Simulation summary

Within WC, Zr2HfN3 (P-3m1, no. 164) is found to have a density of states within about 0.4 eV of the Fermi level of 0.313 states/eV per atom.
A neutral vacant selenium site (Va_Se) (next to 3 Ta) in WTaS2Se2 (P3m1, no. 156) (calculated in a cell of 24 atoms) was studied in rVV10, where its density of states within about 0.4 eV of the Fermi level equals 0.222 states/eV per atom.
SnMo6S8 Chevrel phase was studied in DFT (LDA) (remark: doubtful), where its density of states within about 0.4 eV of the Fermi level equals 0.496 states/eV per atom.
A neutral Pd-on-Si antisite (next to 6 Co, 1 Pd and 6 Si) in Co3PdSi4 (R3) (32-atom cell) was studied in DFT (LDA) (remark: doubtful: the average over energy may be far from the value at the Fermi level itself, and can even change the other way), where its density of states within about 0.4 eV of the Fermi level equals 0.368 states/eV per atom.
Within DFT (r2SCAN), arsenic substituting for silicon (As_Si) (5-fold site) in In2CaSi2 (P2, no. 3) (substituted fraction x = 1/12) is found to have a density of states within about 0.4 eV of the Fermi level of 0.160 states/eV per atom.
NbTaHfC3 (Imm2, no. 44) was studied in DFT (LDA), where its density of states within about 0.4 eV of the Fermi level equals 0.287 states/eV per atom.
Germanium substituting for aluminum (Ge_Al) (next to 5 Al and 1 As) in Al6As (R-3m, no. 166) (with 2.08% germanium) was studied in DFT (PBE) (remark: doubtful: the average over energy may be far from the value at the Fermi level itself, and can even change the other way), where its density of states within about 0.4 eV of the Fermi level equals 0.319 states/eV per atom.
A neutral vacant carbon site (Va_C) in Sn2CGe (P-4m2, no. 115) (calculated in a cell of 32 atoms) was studied in DFT (r2SCAN), where its density of states within about 0.4 eV of the Fermi level equals 0.237 states/eV per atom.